amorphous Al2O3 with 7.2 OH per nm², F atom (bonded to B; accepting an H bond from O; one of 3 alike) of intact adsorbed BF3, coverage 0.90 per nm² by HSE06 ΔSCF on r2SCAN+rVV10 geometries (remark: not checked against measurements; one small patch, and a learned potential made the glass; the surface is metastable, as it has a lower form; a bond of the surface opens) → F 1s binding energy shift relative to F bonded to B in gas-phase BF<sub>3</sub> -3.52 eV
non-crystalline In-Zn oxide of metal composition In:Zn = 1:3, O atom (bonded to 1 In and 3 Zn; 2.94 Å from the defect) at an O vacancy holding one H (charge +1; as H on metal; the missing O was bonded to 2 In and 2 Zn; nearest metals Zn at 1.8 Å, Zn at 2.3 Å, In at 2.5 Å, In at 2.6 Å and Zn at 2.8 Å) by LAK on r2SCAN geometries (remark: such values missed their lab check; a learned potential made the glass) → NQCC C_Q for ¹⁷O -2.27 MHz